Simulation summary

HfSc8Ge3N3 (Cm), middle pair by hybrid DFT (HSE06) → density of states within about 0.4 eV of the Fermi level 0.440 states/eV per atom